Calculated properties

1. monoclinic Mg4SeSTe2 (C2): HSE06 lattice constant a 8.680 Å, lattice constant b 12.16 Å, lattice constant c 6.138 Å, density 3.360 g/cm³, mean distance to the nearest neighbour 2.567 Å
2. C5H12S4 (I-4): r2SCAN+rVV10 energy of formation -0.14 eV per atom
3. cubic Pb2SeTe (Fd-3m): PBEsol energy relative to the P4/mmm order -28.47 meV/atom
4. cubic IrRu7 (Fm-3m): vdW-DF (remark: doubtful: it includes the strain energy of another functional's geometry) energy of formation 0.11 eV per atom
5. tetragonal MnIrCoAl (P4222): PBEsol volume 12.4 Å³ per atom
6. Nb2Hf2S7Te (Pm): LDA calculated band gap 0.00 eV
7. orthorhombic CIN (Pmmn): rev-vdW-DF2 mean electron mass 1.37 electron masses
8. cubic NaSrHfNbO6 (F-43m), +3% biaxial (001) strain at constant perpendicular cell length: r2SCAN calculated band gap 2.78 eV
9. trigonal V6CO2 (P-31m): mBEEF calculated band gap 0.00 eV
10. trigonal PtSbSe (P3m1): PET-OMAD-S (machine-learned potential) elastic Debye temperature 173.9 K
11. rhombohedral Hf3ZrS8 (R-3m), uniaxially strained by +3.6% along [1-100]: r2SCAN+D3(BJ) mean electron mass 0.49 electron masses
12. C5H4Br2OS2 (C2/c): vdW-DF-cx hole mass (harmonic mean over directions) 1.187 m_e
13. monoclinic copper monosulfide (C2/c): r2SCAN mean distance from the Cu site to its first shell of neighbours 2.285 Å
14. triclinic RbPH (P1): AM05 hole mass (harmonic mean over directions) 2.566 m_e
15. trigonal Cs2NiTeO6 (P-3m1), at p = 8 GPa: evGW@r2SCAN calculated smallest direct gap 5.177 eV
16. monoclinic Sr2CaMgCu4Sb4 (C2/m), +1% biaxial (001) strain at constant perpendicular cell length: PET-OMAD-S (machine-learned potential) energy relative to the unstrained cell 1.860 meV/atom, mean in-plane stress, positive in tension 1.257 GPa
17. tetragonal GaSnBi (I4mm), +0.5% (100) biaxial strain: PET-OMAD-S (machine-learned potential) volume 25.0 Å³ per atom
18. trigonal HfNbCGe (P-3m1), -1.2% (11-20) biaxial strain: PET-OMat-S (machine-learned potential) energy relative to the unstrained cell 5.061 meV/atom, mean in-plane stress, positive in tension -4.492 GPa
19. tetragonal TiTaNiGa5 (P4/mmm): HSE12 density of states within about 0.2 eV of the Fermi level 0.276 states/eV per atom, spin polarisation near the Fermi level -14.85 %, largest spin moment on one atom 1.263 μB
20. rhombohedral BaCu4P2 (R-3m), -3% biaxial (0001) strain at constant perpendicular cell length: HSE06 density of states within about 0.2 eV of the Fermi level 0.167 states/eV per atom
21. InSbS3 (P3m1), on the lattice of InSbSe3: r2SCAN+D3(BJ) mean distance to the nearest neighbour 2.672 Å, mean distance from the S site to its first shell of neighbours 2.757 Å
22. rhombohedral In5AsSb4 (R3m): r2SCAN volume 33.9 Å³ per atom
23. tetragonal Nb5W4 (I4/mmm), -1% (001) biaxial strain: r2SCAN volume 16.8 Å³ per atom
24. Cs2AgAuS2 (P-6m2): PET-MAD-S 1.6 (machine-learned potential) energy of formation -0.77 eV per atom